rhombohedral BaPbOS (space group R3m, No. 160), uniaxial [0001] strain of -2%
functional: PBE
energy relative to the unstrained cell: 1.815 meV/atom
uniaxial stress, positive in tension: -1.082 GPa

orthorhombic SbSI (space group Pnma, No. 62), (001)-plane biaxial strain: -1%
functional: MACE-MPA-0+D3(BJ) (machine-learned potential)
energy relative to the unstrained cell: 0.813 meV/atom
mean in-plane stress, positive in tension: -0.441 GPa

orthorhombic GeSi5 (space group Imm2, No. 44), uniaxial [001] strain of +1%
functional: Tersoff (force field)
energy relative to the unstrained cell: 0.613 meV/atom
uniaxial stress, positive in tension: 0.967 GPa

TaNbVN3 (space group P-6), +3% biaxial strain in the (11-20) plane, other dimensions held
functional: PBEsol
energy relative to the unstrained cell: 38.72 meV/atom
mean in-plane stress, positive in tension: 18.60 GPa

tetragonal SnGeO4 (space group P-421m, No. 113), under +1.5% shear between [001] and [110]
functional: rigid-ion Morse (force field)
energy relative to the unstrained cell: 1.049 meV/atom
shear stress: 2.103 GPa

tetragonal HfZrSi2O8 (space group I-4m2, No. 119), (001)-plane biaxial strain: +1.6%
functional: PBE
energy relative to the unstrained cell: 5.851 meV/atom
mean in-plane stress, positive in tension: 5.111 GPa

orthorhombic V2HfTa2C5 (vanadium hafnium tantalum carbide) (space group Immm, No. 71), (010)-plane biaxial strain: +1.6%
functional: PET-OMat-S (machine-learned potential)
energy relative to the unstrained cell: 10.20 meV/atom
mean in-plane stress, positive in tension: 9.161 GPa

tetragonal Pt-Cu-Al compound PtCu3Al4 (space group P4/mmm, No. 123), (001)-plane biaxial strain: +3%
functional: PET-MAD-S 1.6 (machine-learned potential)
energy relative to the unstrained cell: 8.504 meV/atom
mean in-plane stress, positive in tension: 3.611 GPa

hexagonal Ni-Ga-Sn compound Ni6GaSn (space group P-6m2, No. 187), (0001)-plane biaxial strain: +1.2%
functional: SevenNet-l3i5 (machine-learned potential)
energy relative to the unstrained cell: 2.880 meV/atom
mean in-plane stress, positive in tension: 3.049 GPa

orthorhombic CdZnSnO4 (cadmium zinc tin oxide) (space group Imma, No. 74), uniaxial [100] strain of -3%
functional: LDA
energy relative to the unstrained cell: 4.489 meV/atom
uniaxial stress, positive in tension: -3.866 GPa

tetragonal Ta-Ti-Ru-Co compound TaTiRu3Co3 (space group P4mm, No. 99), (001)-plane biaxial strain: -1%
functional: PET-OMat-S (machine-learned potential)
energy relative to the unstrained cell: 1.919 meV/atom
mean in-plane stress, positive in tension: -2.471 GPa

rhombohedral CdCl2 (cadmium chloride) (space group R-3m, No. 166), (0001)-plane biaxial strain: +1.5%, cell clamped out of plane
functional: LDA
energy relative to the unstrained cell: 2.759 meV/atom
mean in-plane stress, positive in tension: 1.221 GPa

monoclinic LaPb2TaO6 (lanthanum lead tantalum oxide) (space group C2/m, No. 12), (001)-plane biaxial strain: -1.2%
functional: MACE-MPA-0 (machine-learned potential)
energy relative to the unstrained cell: 2.053 meV/atom
mean in-plane stress, positive in tension: -1.762 GPa

Cs3BrI2 (space group I4/mmm), -2.25% biaxial strain in the (001) plane
functional: r²SCAN
energy relative to the unstrained cell: 5.376 meV/atom
mean in-plane stress, positive in tension: -0.721 GPa

trigonal InGa2As2Sb (space group P3m1, No. 156), (10-10)-plane biaxial strain: -1%
functional: LDA
energy relative to the unstrained cell: 1.976 meV/atom
mean in-plane stress, positive in tension: -1.202 GPa

tetragonal Ba3Ti2SnO9 (barium titanium tin oxide) (space group P4/mmm, No. 123), (100)-plane biaxial strain: +0.8%
functional: SevenNet-l3i5 (machine-learned potential)
energy relative to the unstrained cell: 1.596 meV/atom
mean in-plane stress, positive in tension: 2.308 GPa

trigonal Ge3Si (space group P3m1, No. 156), (0001)-plane biaxial strain: -0.75%
functional: PET-OMat-S (machine-learned potential)
energy relative to the unstrained cell: 1.328 meV/atom
mean in-plane stress, positive in tension: -1.247 GPa

orthorhombic SnPb3Se4 (tin lead selenide) (space group Cmmm, No. 65), (001)-plane biaxial strain: +1.5%
functional: PBE
energy relative to the unstrained cell: 3.074 meV/atom
mean in-plane stress, positive in tension: 1.216 GPa

monoclinic Ga3AlO6 (gallium aluminum oxide) (space group Cm, No. 8), (001)-plane biaxial strain: +3%
functional: GFN1-xTB (tight binding)
energy relative to the unstrained cell: 15.33 meV/atom
mean in-plane stress, positive in tension: 7.101 GPa

1T-HfSe2 (space group P-3m1, No. 164), (0001)-plane biaxial strain: -1%
functional: r2SCAN+rVV10
energy relative to the unstrained cell: 2.523 meV/atom
mean in-plane stress, positive in tension: -1.557 GPa

Mg2In2O5 (space group P63/mmc), -1% biaxial strain in the (11-20) plane
functional: r²SCAN
energy relative to the unstrained cell: 1.610 meV/atom
mean in-plane stress, positive in tension: -1.782 GPa

2H-WSSe, under +5.4% shear between [0001] and [11-20]
functional: LDA
energy relative to the unstrained cell: 3.374 meV/atom
shear stress: 1.006 GPa

rhombohedral LaYGeI2 (space group R3m, No. 160), (0001)-plane biaxial strain: +3%, cell clamped out of plane
functional: LDA
energy relative to the unstrained cell: 15.61 meV/atom
mean in-plane stress, positive in tension: 2.392 GPa

trigonal SiGe (space group P3m1, No. 156), uniaxial [1-100] strain of -1%
functional: Tersoff (force field)
energy relative to the unstrained cell: 0.977 meV/atom
uniaxial stress, positive in tension: -1.467 GPa